formula	case	theory	remark	reaction energy per molecule relative to the uncoated surface and gas-phase molecules (negative = favorable) [eV]	reaction energy per unit area relative to the uncoated surface and gas-phase molecules (negative = favorable) [eV/nm²]
clean wurtzite ZnO(101̄0) slab	ordered monolayer of the carboxylic acid C5H10O2 (R-COOH → RCOO* + H*, R = butyl, H* on a surface anion), grafting density 4.47 molecules/nm², 3 per simulation cell	rev-vdW-DF2	not checked against measurements	-2.21	-9.9